DFT results

NaAl11O17 [P63/mmc] | rev-vdW-DF2 | polycrystalline shear modulus G: 69.2 GPa | isotropic modulus of elasticity E: 181 GPa | orientation-averaged Poisson's ratio: 0.305 | single-crystal elastic constant C11: 322 GPa | single-crystal elastic constant C12: 125 GPa | single-crystal elastic constant C13: 65.6 GPa; vs measured: Young's modulus = 210 GPa (beta alumina, ceramic, nominal composition), Poisson's ratio = 0.25 (β-Al2O3), C11 = 351 GPa (beta alumina, single crystal, optical interferometry), C12 = 136 GPa (beta alumina, single crystal, optical interferometry)
B4 zinc oxide | DFT-LDA | polycrystalline shear modulus G: 42.8 GPa | isotropic modulus of elasticity E: 118 GPa | orientation-averaged Poisson's ratio: 0.378 | single-crystal elastic constant C11: 222 GPa | single-crystal elastic constant C12: 138 GPa | single-crystal elastic constant C13: 124 GPa; vs measured: shear modulus = 46.3 GPa (wurtzite, single crystal, 298 K, Hill average from single-crystal constants, ultrasonic pulse), Young's modulus = 123.5 GPa (bulk reference value, conventional grain size), Poisson's ratio = 0.357 (wurtzite, single crystal, 293 K, Hill average from single-crystal constants, ultrasonic pulse), C11 = 207 GPa (300 K), C12 = 121 GPa (wurtzite), C13 = 105.1 GPa (zincite, single crystal, 298 K)
chalcopyrite cadmium tin arsenide [I4̄2d, #122] | SCAN | polycrystalline shear modulus G: 25.5 GPa | isotropic modulus of elasticity E: 66.1 GPa | orientation-averaged Poisson's ratio: 0.299 | single-crystal elastic constant C11: 76.6 GPa | single-crystal elastic constant C12: 43.6 GPa | single-crystal elastic constant C13: 44.1 GPa; vs measured: Young's modulus = 75 GPa
LiF [Fm-3m] | PBE0 | polycrystalline shear modulus G: 52.6 GPa | isotropic modulus of elasticity E: 128 GPa | orientation-averaged Poisson's ratio: 0.213 | single-crystal elastic constant C11: 124 GPa | single-crystal elastic constant C12: 49.2 GPa | single-crystal elastic constant C13: 49.2 GPa; vs measured: shear modulus = 51.5 GPa (isotropic-solid value), Young's modulus = 118.64 GPa (NaCl structure, polycrystal, 298 K, Voigt-Reuss-Hill average of single-crystal constants, from single-crystal elastic constants), Poisson's ratio = 0.225, C11 = 119 GPa (single crystal, 298 K), C12 = 42 GPa (cubic, single crystal, 298 K)